Calculated properties

According to r²SCAN on r²SCAN+rVV10 geometries, a surface Al atom (bonded to 5 O, and to F of the adsorbate; 5.5 Å below the adsorbate-free surface's top heavy atom) beside reacted HF (split into F (on Al) and H (on O)) on a-Al₂O₃ with F coverage of 7.2 nm⁻² (at a coverage of 0.90/nm²) (remark: one small patch, and a learned potential made the glass; the surface is metastable, as it has a lower form; other products may be lower) has a Q_Bader of Al (ground state) of 2.52 e and a Bader charge of Al with the core hole (hole charge included) of 2.99 e.